| Compound | Space group | Functional | Remark | Result |
|---|---|---|---|---|
| film of cubic Mo₃Al₂C(110) on cubic Au(110) | - | r2SCAN+rVV10 | - | work of interfacial separation 3.65 J m-2; shortest nearest-neighbor distance across the interface 2.49 angstrom; contact potential difference Φ(Mo₃Al₂C) − Φ(Au) -0.845 eV |
| F-43m GaAs(110) on P63/mmc MoSe2(0001) | - | r2SCAN+rVV10 with HSE06 band edges | - | ΔEv (GaAs relative to MoSe₂) 0.128 eV; ΔEc (GaAs relative to MoSe₂) 0.0321 eV |
| monoclinic ZnV₂O₆(001) on tetragonal PdSe(100) | - | r2SCAN+rVV10 with HSE06 band edges | - | ΔEv (ZnV₂O₆ relative to PdSe) -1.79 eV; ΔEc (ZnV₂O₆ relative to PdSe) 0.881 eV |
| cubic Ag(100)/cubic Cu₃VSe₄(100) interface | - | r2SCAN+rVV10 with HSE06 band edges | this method failed a lab check: a barrier's change between two metals on one substrate | electron Schottky barrier 0.672 eV; hole Schottky barrier 1.02 eV |
| film of hexagonal WN(101̄0) on cubic SiGe(110) | - | r2SCAN+rVV10 | this method failed a lab check: work of separation | work of interfacial separation 1.17 J m-2 |
| ZrO₂–Ti₃Bi interface | - | r2SCAN with HSE06 band edges | a learned potential made the glass; doubtful | hole Schottky barrier 4.17 eV |
| tetragonal HgCdTe₂(100) [zincblende (110)] on tetragonal InGaAs₂(112) [zincblende (110)] | - | r2SCAN+rVV10 with HSE06 band edges | - | ΔEv (HgCdTe₂ relative to InGaAs₂) -0.123 eV; ΔEc (HgCdTe₂ relative to InGaAs₂) -0.249 eV |
| rhombohedral Sb₂Te₃(0001) on cubic Si(110), fit 3 | - | r2SCAN+rVV10 with HSE06 band edges | - | ΔEv (Sb₂Te₃ relative to Si) 0.524 eV; ΔEc (Sb₂Te₃ relative to Si) -0.380 eV |
| cubic AlP(100) on tetragonal Cu₂ZnSnS₄(100) | - | r2SCAN+rVV10 with HSE06 band edges | - | ΔEv (AlP relative to Cu₂ZnSnS₄) -0.672 eV; ΔEc (AlP relative to Cu₂ZnSnS₄) 0.264 eV |
| Fm-3m Pt(100) on Pbcn MgTe2O5(110) | - | r2SCAN+rVV10 with HSE06 band edges | this method failed a lab check: a barrier's change between two metals on one substrate | electron Schottky barrier 2.64 eV; hole Schottky barrier 0.627 eV |
| hexagonal NbSi₂(101̄0)/cubic K₂PtCl₆(110) interface | - | r2SCAN+rVV10 with HSE06 band edges | this method failed a lab check: a barrier's change between two metals on one substrate | electron Schottky barrier 0.297 eV; hole Schottky barrier 2.63 eV |
| tetragonal YFe₂Si₂(105) surface | I4/mmm | DFT-r2SCAN | - | vacuum work function 3.70 eV |
| Fm-3m Mg2Si(110) on P42/mnm SnO2(110) | - | r2SCAN+rVV10 with HSE06 band edges | - | ΔEv (Mg₂Si relative to SnO₂) 3.46 eV; ΔEc (Mg₂Si relative to SnO₂) 1.15 eV |
| Fm-3m Ag(100) on Pm-3m CsHgF3(100) | - | r2SCAN+rVV10 | this method failed a lab check: work of separation | work of interfacial separation 1.18 J m-2 |
| MgBr₂/GaGeTe van der Waals heterostructure | - | r2SCAN+rVV10 | - | interlayer binding energy 10.2 meV/Å^2; van der Waals gap 3.71 angstrom; interfacial dipole -0.0788 eV |
| I4/mcm FeSn2(110) on P63/mmc Ti2GaN(0001) | - | r2SCAN+rVV10 | - | work of interfacial separation 3.47 J m-2; shortest nearest-neighbor distance across the interface 2.65 angstrom; contact potential difference Φ(FeSn₂) − Φ(Ti₂GaN) -0.291 eV |
| tetragonal TiCo₄Ga₃ | I4/mmm | DFT-r2SCAN | - | largest site-resolved magnetic moment 0.96 μB; magnetization 0.00 T; absolute DOS spin polarization at EF 0.00 %; magnetic energy difference ΔE = E_other − EFM (lowest-energy other order) -40 meV per magnetic atom |
| film of cubic NdZn(100) on trigonal Ag₂BaS₂(0001), fit 2 | - | r2SCAN+rVV10 | this method failed a lab check: work of separation | work of interfacial separation 2.10 J m-2 |
| triclinic HfZrO₄(001) [baddeleyite (001)] on tetragonal RuIn₃(001), fit 3 | - | r2SCAN+rVV10 with HSE06 band edges | - | ΔEv (HfZrO₄ relative to RuIn₃) -3.98 eV; ΔEc (HfZrO₄ relative to RuIn₃) 0.826 eV |
| film of tetragonal Ni₃P(110) on hexagonal Y₅Si₃(101̄0) | - | r2SCAN+rVV10 | - | work of interfacial separation 3.08 J m-2; shortest nearest-neighbor distance across the interface 2.21 angstrom; contact potential difference Φ(Ni₃P) − Φ(Y₅Si₃) 1.89 eV |
| film of cubic AlAs(110) on cubic AgCl(100) | - | r2SCAN+rVV10 | - | work of interfacial separation 1.06 J m-2; shortest nearest-neighbor distance across the interface 2.26 angstrom; interfacial dipole 1.10 eV |
| Fm-3m Ar(100) on P-3m1 MgAl2C2(10-11) | - | r2SCAN+rVV10 | - | work of interfacial separation 0.117 J m-2; shortest nearest-neighbor distance across the interface 3.32 angstrom; interfacial dipole -0.420 eV |
| film of cubic InP(111)A on rhombohedral RbErS₂(0001), fit 3 | - | r2SCAN+rVV10 | - | work of interfacial separation 0.328 J m-2; shortest nearest-neighbor distance across the interface 3.48 angstrom; interfacial dipole 1.57 eV |
| cubic TiN(100)/orthorhombic PbZrO₃(001) interface | - | r2SCAN+rVV10 with HSE06 band edges | this method failed a lab check: a barrier's change between two metals on one substrate | electron Schottky barrier 0.152 eV; hole Schottky barrier 3.38 eV |
| film of hexagonal Pt₂B(101̄0) on cubic MgO(100) | - | r2SCAN+rVV10 | - | shortest nearest-neighbor distance across the interface 1.46 angstrom; interfacial dipole 2.41 eV |
| MgCl₂/GeI₂ van der Waals heterostructure | - | r2SCAN+rVV10 | - | interlayer binding energy 8.90 meV/Å^2; van der Waals gap 3.52 angstrom; interfacial dipole -0.0698 eV |
| film of hexagonal Si₃N₄(101̄0) on orthorhombic BaTiO₃(010) | - | r2SCAN+rVV10 | - | work of interfacial separation 1.61 J m-2; shortest nearest-neighbor distance across the interface 1.63 angstrom; interfacial dipole 1.16 eV |
| P-6m2 LiPd(10-10) on R-3m B(11-20) | - | r2SCAN+rVV10 | this method failed a lab check: work of separation | work of interfacial separation 3.13 J m-2 |
| film of cubic InSb(110) on tetragonal ZnSnP₂(110) | - | r2SCAN+rVV10 | - | work of interfacial separation 0.834 J m-2; shortest nearest-neighbor distance across the interface 2.54 angstrom; interfacial dipole -0.618 eV |
| Bi₂Te₃/MoO₃ van der Waals heterostructure | - | HSE06 with r2SCAN's spin-orbit shift | unreliable, as it has next to no gap | calculated band gap Eg of MoO₃ 3.04 eV |
| film of trigonal BaMg₂Sb₂(0001) on cubic SrF₂(111), fit 3 | - | r2SCAN+rVV10 | - | work of interfacial separation 0.588 J m-2; shortest nearest-neighbor distance across the interface 1.94 angstrom; interfacial dipole 1.04 eV |
| film of cubic GaP(110) on orthorhombic Bi₂SiO₅(100), fit 4 | - | r2SCAN+rVV10 | - | shortest nearest-neighbor distance across the interface 1.89 angstrom; interfacial dipole 0.407 eV |